{"formula": "HfO2", "sg": "Pca21", "case": "Ti on Hf's site, net spin 2 μB at charge +2 and 1 μB at charge +1", "xc": "HISS", "remark": "the same atoms are lower as another defect; such values missed their lab check", "0 K emission peak width (FWHM) for capture of a CBM electron by the +2 charge state [eV]": 0.55}
{"formula": "beta-Si3N4", "sg": "P63/m", "case": "Os on Si's site, net spin 1 μB at charge -3 and 2 μB at charge -4", "xc": "hybrid DFT (HSE06)", "remark": "one charge is never the lowest (negative U); the spin is unsure; an unsure charge correction; such values missed their lab check", "full width at half maximum of the emission band at 0 K for hole capture at charge -4 [eV]": 0.55}
{"formula": "monoclinic zirconia", "sg": "P2_1/c", "case": "Re(Zr), total magnetization (μB): 1 for q = +2, 2 for q = +1", "xc": "HISS", "remark": "the host also self-traps holes; such values missed their lab check", "full width at half maximum of the emission band at 0 K for hole capture at charge +1 [eV]": 0.54}
{"formula": "diamond cubic silicon", "case": "Al(Si)–V(Si) pair, total magnetization (μB): 2 for q = -1, 1 for q = -2", "xc": "hybrid DFT (HSE06)", "remark": "the spin is unsure; it has rearranged away from the named sites; such values missed their lab check", "full width at half maximum of the emission band at 0 K for hole capture at charge -2 [eV]": 0.06}
{"formula": "4H-silicon carbide", "sg": "P6_3mc", "case": "Ca(Si), quasi-cubic Si site, spin moment 2 μB in charge state 0 and 1 μB in charge state -1", "xc": "DFT (r2SCAN)", "remark": "the spin is unsure; such values missed their lab check", "0 K emission peak width (FWHM) for capture of a CBM electron by the 0 charge state [eV]": 0.28, "full width at half maximum of the emission band at 0 K for hole capture at charge -1 [eV]": 0.30}
{"formula": "wurtzite gallium nitride", "sg": "P6_3mc", "case": "Sc(Ga)–V(Ga) pair, total magnetization (μB): 3 for q = 0, 2 for q = -1", "xc": "hybrid DFT (HSE06)", "remark": "the spin is unsure; such values missed their lab check", "0 K emission peak width (FWHM) for capture of a CBM electron by the 0 charge state [eV]": 0.32, "full width at half maximum of the emission band at 0 K for hole capture at charge -1 [eV]": 0.33}
{"formula": "wurtzite aluminum nitride", "sg": "P6_3mc", "case": "N(Al), N↑ − N↓ equivalent to 1 μB at q = +3 and 0 μB at q = +2, higher-lying local minimum at q = +2", "xc": "DD-r2SCAN", "remark": "such values missed their lab check", "0 K emission peak width (FWHM) for capture of a CBM electron by the +3 charge state [eV]": 0.59}
{"formula": "α-alumina", "case": "V(O), total magnetization (μB): 1 for q = -1, 0 for q = -2", "xc": "HISS", "remark": "one charge is never the lowest (negative U); such values missed their lab check", "full width at half maximum of the emission band at 0 K for hole capture at charge -2 [eV]": 0.73}
{"formula": "monoclinic gallium oxide", "case": "Mn(Ga), at the Ga site with 6 O neighbors (average distance 2.00 Å), spin moment 4 μB in the 0 charge state and 5 μB in the -1 charge state", "xc": "DFT (r2SCAN)", "remark": "the host also self-traps holes; such values missed their lab check", "full width at half maximum of the emission band at 0 K for hole capture at charge -1 [eV]": 0.56}
{"formula": "InGaZnO4", "sg": "P2/m", "case": "interstitial Ga, with its cations ordered, net spin 1 μB at charge +2 and 0 μB at charge +1, in a metastable form at charge +2", "xc": "hybrid DFT (HSE06)", "remark": "one charge is never the lowest (negative U); the same atoms are lower as another defect; such values missed their lab check", "full width at half maximum of the emission band at 0 K for hole capture at charge +1 [eV]": 0.52}
{"formula": "zinc-blende indium phosphide", "case": "Fe(In), total magnetization (μB): 5 for q = 0, 4 for q = -1", "xc": "DD-r2SCAN", "remark": "this level is far from its measurements; such values missed their lab check", "0 K emission peak width (FWHM) for capture of a CBM electron by the 0 charge state [eV]": 0.12, "full width at half maximum of the emission band at 0 K for hole capture at charge -1 [eV]": 0.12}
{"formula": "hexagonal lanthanum oxide", "sg": "P-3m1", "case": "Al(La), total magnetization (μB): 0 for q = 0, 1 for q = -1", "xc": "HISS", "remark": "depends on the cell's size; the host also self-traps holes; such values missed their lab check", "full width at half maximum of the emission band at 0 K for hole capture at charge -1 [eV]": 0.48}
{"formula": "alpha-quartz SiO2", "sg": "P3221", "case": "Cd on Si's site, net spin 1 μB at charge -1 and 0 μB at charge -2", "xc": "HISS", "remark": "such values missed their lab check", "0 K emission peak width (FWHM) for capture of a CBM electron by the -1 charge state [eV]": 0.60}